DFT results

With r2SCAN+rVV10, we obtain for SiMe3(OMe) adsorbed on bare Cu2O(111) (coverage 0.81 per nm², intact) a shortest bond from adsorbate O to surface Cu of 1.95 Å, a largest change in Si-O bond length on adsorption of 0.064 Å, a largest change in C-O bond length on adsorption of 0.038 Å and a largest change in Si-C bond length on adsorption of -0.020 Å.
Calculations on the intermediate in the aqueous cleavage of the Si-O bond of Si(OH)2F-OSi(OH)3 (a cluster model of SiO2) by water (helped by HF) (3 further explicit waters, etchant at 1 mol/L, associative path; at this point: adduct) with B3LYP-D4/C-PCM yield a Si-O distance (bond to the leaving group) of 1.641 Å.
Calculations on MoOCl4 adsorbed on a full inhibitor layer of bis(dimethylamino)dimethylsilane (bound by SiMe2(NMe2)2 + H* → SiC4H12N* + C2H7N; 2.1 per nm²) on amorphous SiO2 with 4.1 OH/nm² (surface cell area 1.45 nm²) with r2SCAN+rVV10 (remark: one patch of a glass that a learned potential made; the adsorbed precursor is ionized, so this holds only at about one per cell; the slab has a lower form) yield a shortest distance from the molecule's O to the surface's Si of 3.15 Å, a height of the precursor's Mo above the undisturbed layer's top heavy atom of 0.5 Å and a net Bader charge of the adsorbed molecule of -0.51 e.
With HISS, we obtain for oxygen vacancy near the a-HfO2/a-InGaZn4O7 interface (5.4 angstroms inside the HfO2 (amorphous) from interface 1) (remark: one site in one model; one charge is only metastable; the defect moves or rebonds away from this site; a lower structure may be missing; the same calculation in HSE06 missed its lab check) a transition level above valence band of amorphous InGaZn4O7 (+2/+1) of 6.32 eV and a transition level above valence band of amorphous InGaZn4O7 (+2/0) of 5.20 eV.
Calculations on the gas-phase DI process e⁻ + InOI → InO⁺ (weakly associated fragments) + I + 2e⁻ with CCSD(T)//ωB97X-D3(BJ) (remark: not checked against measurements; a large triples correction) yield a thermochemical threshold energy at 0 K of 11.10 eV.
With RPBE//r2SCAN+rVV10, we obtain for the ligand transfer F* + Si(CH3)4 → CH3* + SiF(CH3)3, which hands CH3 to a top Zn atom (originally bonded to 5 F) on ZnF2(110) (1.65 nm² cell) (remark: r2SCAN+rVV10 missed its lab check on barriers) an activation barrier (from the adsorbed state) of 1.70 eV, a transition-state energy (relative to the separated reactants) of 2.02 eV, a reverse barrier (from the adsorbed products) of 1.32 eV and an overall barrier (largest rise from any state to a later one, desorption included) of 2.02 eV.
Calculations on the removal of one surface atom as AlF3(g) on α-Al2O3(0001) (initially bare) after replacement of 10.2 O/nm² with 2 F per O (1.37 nm² supercell) with rev-vdW-DF2//r2SCAN+rVV10 (remark: not checked against measurements; a rebuilt layer, which a real surface needn't reach; an upper bound) yield a removal energy (at the easiest site found, with any ligands taken from the surface) of 2.37 eV.
Calculations on Cu solute at the Σ9(114)[1-10] STGB in fcc Rh (optimal segregation site, A = 1.23 nm² per solute atom) with r²SCAN yield a shortest Cu-Rh distance from the solute of 2.56 Å, a Bader charge of the Cu solute of 0.21 e and a Voronoi volume of the Cu solute of 13.5 Å³.